Benchmark for Cs (Im-3m)

Shear modulus: lab: 0.647 GPa (A2 (bcc)); 0.65 GPa (bcc, 298 K); 0.64 GPa | calculated: optB88-vdW 0.76 GPa; vdW-DF 2.33 GPa; PBEsol 0.69 GPa; PBE+D3(BJ) 0.78 GPa; LDA 0.91 GPa; PET-MAD-S 1.6 (machine-learned potential) 1.18 GPa; PW91 0.62 GPa; r²SCAN 0.66 GPa; HSE06+D3 0.858 GPa; r²SCAN+D4 0.686 GPa; PBE 0.62 GPa; r²SCAN+D3 0.708 GPa; r²SCAN+rVV10 0.73 GPa; MACE-MPA-0 (machine-learned potential) 1.52 GPa
C12: lab: 2.06 GPa (cubic, single crystal, 78 K); 2.08 GPa (0 K); 2.16 GPa (bcc, C' extrapolated to 4.2 K from 63-78 K data); 2.1 GPa (bcc, 298 K) | calculated: PBEsol 1.93 GPa; r²SCAN 1.68 GPa; PET-MAD-S 1.6 (machine-learned potential) 0.37 GPa; PW91 1.88 GPa; PET-OMAD-S (machine-learned potential) 8.71 GPa; r²SCAN+D3 1.7 GPa; HSE06+D3 2.1 GPa; r²SCAN+rVV10 1.8 GPa; PBE+D3(BJ) 2.06 GPa; MACE-MPA-0 (machine-learned potential) 30.53 GPa; LDA 2.34 GPa; PBE 1.87 GPa; vdW-DF 6.55 GPa; r²SCAN+D4 1.7 GPa
Density: lab: 1.9 g/cm³ (at STP); 1.873 g/cm³ (at STP); 1.87 g/cm³ (bcc, 298 K) | calculated: PBEsol 2.037 g/cm³; r²SCAN+rVV10 1.88 g/cm³; PBE 1.887 g/cm³; r²SCAN 1.791 g/cm³